First-principles data

Calculations on a Si dangling bond back-bonded to three O atoms near the interface of SiO₂ on the polar (0001) and (000-1) faces of 4H-SiC (4.6 Å into the amorphous SiO2 from interface 1, the Si face, (0001), of 4H-SiC against SiO2, total charge 0, reaction: Si-F + H2O → Si-OH + HF) with r2SCAN + transition-state theory with a kT/h prefactor (remark: one path at one site in one model; a higher saddle may be missing; not checked against measurements) yield a log10 kf (kf in s⁻¹, ZPE-corrected) at 125 °C of -6.4, a log10 kf (kf in s⁻¹, ZPE-corrected) at 400 °C of 1.7, a decadic logarithm of the ZPVE-corrected rate constant of the reverse reaction in s⁻¹ at 125 °C of -1.4 and a decadic logarithm of the ZPVE-corrected rate constant of the reverse reaction in s⁻¹ at 400 °C of 4.6.